Calculated properties

| Compound | Symmetry | Case | Theory | Remark | f-orbital spin population in the atom's PAW sphere [electrons] |
|---|---|---|---|---|---|
| o-HfO₂ | No. 29 | complex of zirconium at the hafnium position and an oxygen vacancy, charge +1, spin 1/2, on the O site with 3 Hf at a mean 2.10 Å, about C1 symmetry, nucleus: Zr with 6 O at 2.11 to 2.21 Å, part of the defect and with the most spin | HSE06 | the electron may be partly the host's own | 0.001 |